DFT results

r2SCAN gives Ca2MgC3O9 [P-3c1, #165] a B0 of 93 GPa.
r2SCAN+D4 predicts that Pt5Te6 [P-31c] has a B0 of 107 GPa.
r2SCAN gives Lu4Cu3ZnSn4 [P3m1] a B0 of 85 GPa.
r2SCAN+D4 gives Pt6SbAsTe2 [P21/m, #11] a B0 of 79 GPa.